Computed values

| Compound | Symmetry | Theory | Volume per atom [Å³ per atom] |
|---|---|---|---|
| Nb<sub>2</sub>WB<sub>6</sub> | R-3m, rhombohedral | PET-OMAD-S (machine-learned potential) | 8.9 |